First-principles data

With LDA, we obtain for neutral Zn on the Cd site (Zn_{Cd}) in CdZnO2 (P4/mmm, no. 123) (supercell of 32 atoms) (remark: doubtful) a DOS within ~0.4 eV of E_F of 0.040 states/eV per atom.
With r2SCAN, we obtain for neutral Ti on the Zr site (Ti_{Zr}) (site 2 of 2) in HfZr2TiSi4 (Pm, no. 6) (supercell of 32 atoms) a DOS within ~0.4 eV of E_F of 0.321 states/eV per atom.